Simulation summary

amorphous form of InGaZnO4, Zn atom (bonded to 4 O at 1.89 to 2.22 Å), undefected host, quenched structure no. 8
functional: LAK on r2SCAN geometries
remark: such values missed their lab check; a learned potential made the glass
⁶⁷Zn quadrupole coupling C_Q (eQV_zz/h): 38.0 MHz